Simulation summary

Compound & Symmetry & Method & Elastic tensor component C44 [GPa] & Hill-averaged Poisson ratio & Polycrystalline longitudinal elastic wave velocity vl [km/s] & vt (polycrystal) [km/s] & Debye temperature ΘD from the average sound velocity [K] \\
\hline
Fe₂PtNi₉ & No. 123 & EAM (force field) & 116.5 & 0.323 & 5.111 & 2.614 & 390.2 \\